formula  symmetry  functional  total magnetic moment per atom [Bohr magnetons per atom]
BaSi2P2ON6  Pmn2_1, no. 31  r2SCAN  0.00
LaIrAl  P4/nmm, no. 129  r2SCAN  0.00